DFT results

| compound | space group | method | result |
|---|---|---|---|
| lithium neptunium oxide (Li2NpO4) | No. 62 | r2SCAN+U | average Bader volume of Li 3.1 Å^3; average Bader volume of Np 14.1 Å^3; average Bader volume of O 14.9 Å^3 |
| NaAs2S3 | No. 8 | r2SCAN+rVV10 | m*h (11° off [10−1]) 0.99 m0; m*h (14° off [101]) 2.0 m0; hole effective mass along the b axis 3.0 m0 |